crystal	system	theory	remark	Mo 3d5/2 XPS peak position on a Fermi-referenced binding-energy scale calibrated with one measured line [eV]	Mo 3d5/2 binding energy shift relative to the substrate peak [eV]	initial-state part of BE(Mo 3d5/2) − BE(substrate Mo 3d5/2) [eV]	final-state term of ΔEB(Mo 3d5/2) relative to the substrate peak [eV]
uncovered (110) face of molybdenum	surface Mo atom (bonded to H and 10 Mo, and to Si of the adsorbate; level with the adsorbate-free surface's top heavy atom) beside the adsorbed product of the step SiH2Cl* → SiH2* + Cl* (earlier: SiH2Cl2 dissociates at its bond to Cl), coverage 0.89 per nm²	r²SCAN ΔSCF on r²SCAN+rVV10 geometries	its lab check passed, but had no case like this; the product may have lower forms	227.63	-0.27	-0.25	-0.02